Simulation summary

3C-SiC (space group F-43m), Zn on Si's site, neutral, 2 unpaired electrons, 1e20 defects/cm³ | r2SCAN + T-matrix and Boltzmann transport (remark: this method missed its lab check; leaves out scattering by the defect's spin or reorientation; may not be converged in the phonon mesh; rough, as its spin state depends on the k-points) | reduction of the lattice thermal conductivity at 300 K: 62 % | added thermal resistivity at 300 K: 3.2 m K/kW